We ran HSE06 on r2SCAN geometries on an O atom (bonded to 2 In and 1 Ga; 2.59 Å from the defect) at an O vacancy holding one H (charge -1; as H on metal; the missing O was bonded to 2 In and 2 Ga; nearest metals Ga at 1.9 Å, In at 2.1 Å, In at 2.2 Å, Ga at 2.3 Å and Ga at 3.6 Å) in amorphous In-Ga mixed oxide with a molar In-to-Ga ratio of 1:1 (remark: such values missed their lab check; a learned potential made the glass; metals trap two of the electrons, and in HSE06 such forms are almost never as stable as charge +1) and found that its ¹⁷O quadrupolar coupling constant C_Q is 5.70 MHz.